Simulation summary

We ran HSE06 on O_i defect in amorphous In-Ga oxide, cation ratio In:Ga = 1:2 (at a site where it rests at charge 0 as a peroxide ion, with O bonded to Ga at 2.01 Å, Ga at 2.10 Å, In at 2.45 Å, and O bonded to Ga at 1.94 Å, In at 2.33 Å, Fermi level at the conduction band minimum, against ½O2) (remark: a learned potential made the glass; not checked against measurements, and a related check on crystals missed; a single hole may be bound too weakly; one site in one model) and found that its formation energy in charge state -1 is 0.26 eV.

When interstitial N2 in low-density a-InGaZnO4 (5.53 g/cm³) (EF = E_CBM, with respect to N2(g), site bordering a void, geometry at charge 0: N2 molecule, both N atoms without metal bonds) is calculated with HSE06 (remark: a learned potential made the glass; not checked against measurements; without dispersion; one site in one model), the formation energy in charge state 0 is 0.07 eV.

We ran RPBE//rev-vdW-DF2 on HCO adsorbed on Si-terminated MnP-type RhSi(011) (axes b < a < c) (remark: the same calculation in rev-vdW-DF2 missed its lab check) and found that its E_form (ref. CH4(g), H2O(g), H2(g)) is 2.02 eV.

We ran optB88-vdW//rev-vdW-DF2 on TiNBr adsorbed on the N/Ti-terminated TiN(100) surface (remark: the same calculation in rev-vdW-DF2 missed its lab check) and found that its formation energy ΔEf with respect to solid titanium and gaseous HBr, NH3 and H2 is -2.09 eV.

We ran RPBE//rev-vdW-DF2 on SiHCH3 on Ni-terminated delta-Ni2Si(100) (axes b < a < c) (remark: the same calculation in rev-vdW-DF2 missed its lab check) and found that its E_form (ref. CH4(g), SiH4(g), H2(g)) is -0.42 eV.

We ran r²SCAN on H interstitial near the amorphous SiO2/amorphous InGaZnO4 interface (5.7 Å from interface 1 in a-SiO2, bonded to 1 O for q = +1 and to 1 Si for q = -1, EF at the VBM of a-InGaZnO4, relative to H2 molecules) (remark: one site in one model; its depth differs with its charge; not checked against measurements) and found that its defect formation energy in charge state +1 is -1.47 eV.

We ran HSE06 on O_i in a-In-Ga-Zn-O (In:Ga:Zn = 4:2:3) (site forming a peroxide in charge state 0, one O bonded to Ga (1.92 Å) and Zn (2.08 Å), the other to two Zn (1.94 and 1.99 Å), Fermi level at the CBM, relative to ½O2) (remark: a learned potential made the glass; not checked against measurements, and a related check on crystals missed; one site in one model) and found that its formation energy in charge state 0 is 1.09 eV and its formation energy in charge state -2 is -0.52 eV.

We ran r2SCAN+rVV10//rev-vdW-DF2 on BN on Mo(321) (remark: the same calculation in rev-vdW-DF2 missed its lab check) and found that its E_form (ref. BH3(g), NH3(g), H2(g)) is -2.93 eV.

We ran rev-vdW-DF2 on RuCl2(CO) adsorbed on Ru(0001) precovered with 5.9 Cl per nm² (1.02 nm² cell) (remark: this method missed its lab check on clean surfaces; an adsorbed state may be short-lived) and found that its E_f [Ru(s)/CH4(g)/H2O(g)/HCl(g)/H2(g) references] is 1.08 eV and its adsorption energy penalty vs. the clean surface (positive = weaker binding) is 1.66 eV.

We ran HISS on a Si vacancy near the SiO2/Si(001) interface (model 3) (distance to interface 2: 4.8 Å, within Si, site coordination: 4 Si, Fermi level: Si VBM, reference phase: Si) (remark: one site in one model; a nearby site is lower; a lower state of another sort isn't counted; the defect moves or rebonds away from this site; the carrier is trapped on other atoms nearby; not converged with the cell's size; not checked against measurements) and found that its defect formation energy in charge state -2 is 6.18 eV.

We ran r2SCAN+rVV10//rev-vdW-DF2 on CH3O on Ni(111) (remark: the same calculation in rev-vdW-DF2 missed its lab check) and found that its E_form (ref. CH4(g), H2O(g), H2(g)) is 0.31 eV.

We ran HISS on a single N2 molecule in an interstitial position in amorphous 1:1 In-Ga oxide (at a site beside a void where it rests at charge 0 as an N2 molecule, with N bonded to In at 2.60 Å, and N bonded to Ga at 2.28 Å, Fermi level at the conduction band minimum, against N2 gas) (remark: a learned potential made the glass; not checked against measurements; without dispersion; one site in one model) and found that its formation energy in charge state 0 is 0.73 eV.

When surface-bound CH2NC(CH2)N on silicon-terminated NiSi2(111) is calculated with optB88-vdW//rev-vdW-DF2 (remark: the same calculation in rev-vdW-DF2 missed its lab check), the E_form (ref. CH4(g), NH3(g), H2(g)) is 3.93 eV.

We ran rev-vdW-DF2 on CHCC adsorbed on tetragonal MoSi2(110) with mixed Mo/Si termination (remark: this method missed its lab check) and found that its formation energy (reference species: CH4(g), H2(g)) is 4.33 eV.

When F_i in a-In-Ga-Zn-O (In:Ga:Zn = 1:3:6) (mean over 3 sites with 1 Ga + 1 Zn around the defect's anion, Fermi level at the conduction band minimum, against ½F2) is calculated with HSE06 (remark: a learned potential made the glass; not checked against measurements), the formation energy in charge state -1 is -3.53 eV.

We ran rev-vdW-DF2 on SiHF2 adsorbed on Si-terminated TaSi2(10-12) (remark: this method missed its lab check) and found that its E_form (ref. HF(g), SiH4(g), H2(g)) is -3.14 eV.